Relaxed structures from a DFT study of SnS2 (P-3m1); 1T polytype, in tension along [0001]

They can include metastable forms, forms that only their symmetry keeps from distorting, and reference structures, such as a clean host or a free molecule. Many lattices were held, and may come from another functional.

The crystal (SnS2), relaxed in r2SCAN+rVV10 with its tensile strain held at 1% and its other strains free:
{"group": "P-3m1", "cell": {"a": 3.66, "c": 6.018}, "sites": [["S", "2d", "1/3", "2/3", 0.2437], ["Sn", "1a", 0, 0, 0]]}

The crystal (SnS2), relaxed in r2SCAN+rVV10 with its tensile strain held at 2.5% and its other strains free:
{"group": "P-3m1", "cell": {"a": 3.658, "c": 6.107}, "sites": [["S", "2d", "1/3", "2/3", 0.2405], ["Sn", "1a", 0, 0, 0]]}

The crystal (SnS2), relaxed in r2SCAN+rVV10 with its tensile strain held at 5% and its other strains free:
{"group": "P-3m1", "cell": {"a": 3.655, "c": 6.256}, "sites": [["S", "2d", "1/3", "2/3", 0.2352], ["Sn", "1a", 0, 0, 0]]}

The crystal (SnS2), relaxed in r2SCAN+rVV10 with its tensile strain held at 7.5% and its other strains free:
{"group": "P-3m1", "cell": {"a": 3.653, "c": 6.405}, "sites": [["S", "2d", "1/3", "2/3", 0.23], ["Sn", "1a", 0, 0, 0]]}

The crystal (SnS2), relaxed in r2SCAN+rVV10 with its tensile strain held at 10% and its other strains free:
{"group": "P-3m1", "cell": {"a": 3.652, "c": 6.554}, "sites": [["S", "2d", "1/3", "2/3", 0.2249], ["Sn", "1a", 0, 0, 0]]}

The crystal (SnS2), relaxed in r2SCAN+rVV10 with its tensile strain held at 12.5% and its other strains free:
{"group": "P-3m1", "cell": {"a": 3.651, "c": 6.703}, "sites": [["S", "2d", "1/3", "2/3", 0.2199], ["Sn", "1a", 0, 0, 0]]}

The crystal (SnS2), relaxed in r2SCAN+rVV10 with its tensile strain held at 15% and its other strains free:
{"group": "P-3m1", "cell": {"a": 3.651, "c": 6.852}, "sites": [["S", "2d", "1/3", "2/3", 0.2151], ["Sn", "1a", 0, 0, 0]]}

The crystal (SnS2), relaxed in r2SCAN+rVV10 with its tensile strain held at 17.5% and its other strains free:
{"group": "P-3m1", "cell": {"a": 3.651, "c": 7.001}, "sites": [["S", "2d", "1/3", "2/3", 0.2105], ["Sn", "1a", 0, 0, 0]]}

The crystal (SnS2), relaxed in r2SCAN+rVV10 with its tensile strain held at 8.75% and its other strains free:
{"group": "P-3m1", "cell": {"a": 3.652, "c": 6.479}, "sites": [["S", "2d", "1/3", "2/3", 0.2275], ["Sn", "1a", 0, 0, 0]]}

The crystal (SnS2), relaxed in r2SCAN+rVV10 with its tensile strain held at 9.38% and its other strains free:
{"group": "P-3m1", "cell": {"a": 3.652, "c": 6.517}, "sites": [["S", "2d", "1/3", "2/3", 0.2262], ["Sn", "1a", 0, 0, 0]]}

The crystal (SnS2), relaxed in r2SCAN+rVV10 with its tensile strain held at 11.25% and its other strains free:
{"group": "P-3m1", "cell": {"a": 3.651, "c": 6.628}, "sites": [["S", "2d", "1/3", "2/3", 0.2225], ["Sn", "1a", 0, 0, 0]]}

The crystal (SnS2), relaxed in rev-vdW-DF2 with its tensile strain held at 1% and its other strains free:
{"group": "P-3m1", "cell": {"a": 3.685, "c": 5.941}, "sites": [["S", "2d", "1/3", "2/3", 0.2499], ["Sn", "1a", 0, 0, 0]]}

The crystal (SnS2), relaxed in rev-vdW-DF2 with its tensile strain held at 2.5% and its other strains free:
{"group": "P-3m1", "cell": {"a": 3.681, "c": 6.029}, "sites": [["S", "2d", "1/3", "2/3", 0.2467], ["Sn", "1a", 0, 0, 0]]}

The crystal (SnS2), relaxed in rev-vdW-DF2 with its tensile strain held at 5% and its other strains free:
{"group": "P-3m1", "cell": {"a": 3.676, "c": 6.176}, "sites": [["S", "2d", "1/3", "2/3", 0.2414], ["Sn", "1a", 0, 0, 0]]}

The crystal (SnS2), relaxed in rev-vdW-DF2 with its tensile strain held at 7.5% and its other strains free:
{"group": "P-3m1", "cell": {"a": 3.674, "c": 6.323}, "sites": [["S", "2d", "1/3", "2/3", 0.2361], ["Sn", "1a", 0, 0, 0]]}

The crystal (SnS2), relaxed in rev-vdW-DF2 with its tensile strain held at 10% and its other strains free:
{"group": "P-3m1", "cell": {"a": 3.672, "c": 6.471}, "sites": [["S", "2d", "1/3", "2/3", 0.2309], ["Sn", "1a", 0, 0, 0]]}

The crystal (SnS2), relaxed in rev-vdW-DF2 with its tensile strain held at 8.75% and its other strains free:
{"group": "P-3m1", "cell": {"a": 3.673, "c": 6.397}, "sites": [["S", "2d", "1/3", "2/3", 0.2335], ["Sn", "1a", 0, 0, 0]]}

The crystal (SnS2), relaxed in rev-vdW-DF2 with its tensile strain held at 15% and its other strains free:
{"group": "P-3m1", "cell": {"a": 3.671, "c": 6.765}, "sites": [["S", "2d", "1/3", "2/3", 0.2209], ["Sn", "1a", 0, 0, 0]]}

The crystal (SnS2), relaxed in rev-vdW-DF2 with its tensile strain held at 17.5% and its other strains free:
{"group": "P-3m1", "cell": {"a": 3.671, "c": 6.912}, "sites": [["S", "2d", "1/3", "2/3", 0.2162], ["Sn", "1a", 0, 0, 0]]}

The crystal (SnS2), relaxed in rev-vdW-DF2 with its tensile strain held at 12.5% and its other strains free:
{"group": "P-3m1", "cell": {"a": 3.671, "c": 6.618}, "sites": [["S", "2d", "1/3", "2/3", 0.2259], ["Sn", "1a", 0, 0, 0]]}

The crystal (SnS2), relaxed in optB88-vdW with its tensile strain held at 1% and its other strains free:
{"group": "P-3m1", "cell": {"a": 3.707, "c": 5.967}, "sites": [["S", "2d", "1/3", "2/3", 0.2491], ["Sn", "1a", 0, 0, 0]]}

The crystal (SnS2), relaxed in optB88-vdW with its tensile strain held at 2.5% and its other strains free:
{"group": "P-3m1", "cell": {"a": 3.703, "c": 6.055}, "sites": [["S", "2d", "1/3", "2/3", 0.246], ["Sn", "1a", 0, 0, 0]]}

The crystal (SnS2), relaxed in optB88-vdW with its tensile strain held at 5% and its other strains free:
{"group": "P-3m1", "cell": {"a": 3.698, "c": 6.203}, "sites": [["S", "2d", "1/3", "2/3", 0.2407], ["Sn", "1a", 0, 0, 0]]}

The crystal (SnS2), relaxed in optB88-vdW with its tensile strain held at 7.5% and its other strains free:
{"group": "P-3m1", "cell": {"a": 3.695, "c": 6.351}, "sites": [["S", "2d", "1/3", "2/3", 0.2355], ["Sn", "1a", 0, 0, 0]]}

The crystal (SnS2), relaxed in optB88-vdW with its tensile strain held at 10% and its other strains free:
{"group": "P-3m1", "cell": {"a": 3.693, "c": 6.498}, "sites": [["S", "2d", "1/3", "2/3", 0.2303], ["Sn", "1a", 0, 0, 0]]}

The crystal (SnS2), relaxed in optB88-vdW with its tensile strain held at 12.5% and its other strains free:
{"group": "P-3m1", "cell": {"a": 3.692, "c": 6.646}, "sites": [["S", "2d", "1/3", "2/3", 0.2254], ["Sn", "1a", 0, 0, 0]]}

The crystal (SnS2), relaxed in optB88-vdW with its tensile strain held at 15% and its other strains free:
{"group": "P-3m1", "cell": {"a": 3.691, "c": 6.794}, "sites": [["S", "2d", "1/3", "2/3", 0.2204], ["Sn", "1a", 0, 0, 0]]}

The crystal (SnS2), relaxed in optB88-vdW with its tensile strain held at 17.5% and its other strains free:
{"group": "P-3m1", "cell": {"a": 3.691, "c": 6.941}, "sites": [["S", "2d", "1/3", "2/3", 0.2158], ["Sn", "1a", 0, 0, 0]]}

The crystal (SnS2), relaxed in optB88-vdW with its tensile strain held at 13.4% and its other strains free:
{"group": "P-3m1", "cell": {"a": 3.691, "c": 6.699}, "sites": [["S", "2d", "1/3", "2/3", 0.2236], ["Sn", "1a", 0, 0, 0]]}
